Computed values

* Bi₃Zr₄ in I4̄3d, no. 220, substitutional tin impurity at the bismuth site, 1 in every 12 substituted: DFT-r2SCAN lattice constant a 8.811 Å, mean distance from the doped site to its 8 nearest neighbours 2.996 Å, change in volume per atom -0.463 %
* BrCaI₂K in P2₁/m, no. 11, (100) face, 17.5-Å-thick slab: BLYP electron affinity 2.2 eV
* O₆SbScSr₂ in P2₁/c, no. 14, (010) face, 8.5-Å-thick slab: WC electron affinity 3.5 eV
* O₄PtSn in I4₁md, no. 109, (110) face, 4.6-Å-thick slab: DFT-r2SCAN electron affinity 6.1 eV
* AgAu₂Pd₃Sn₆ in C2/m, no. 12, (100) face, 13.2-Å-thick slab: HISS (remark: doubtful: it includes the strain energy of another functional's geometry) surface energy 1.0 J/m2
* B₆TaTi₂ in P3̄1m, no. 162, neutral vacant boron site, 27-atom cell, chemical potentials of the pure elements: DFT-PBEsol defect formation energy 2.0 eV
* Cd₂Mg₃Te₆Zn in P4̄m2, no. 115, neutral zinc-on-magnesium antisite (site 2 of 2), 48-atom cell, chemical potentials of the pure elements: DFT-PBEsol defect formation energy 0.9 eV
* LaAuZn2Si in Imm2, (010) surface, 12.7 Å film: DFT-r2SCAN work function 3.7 eV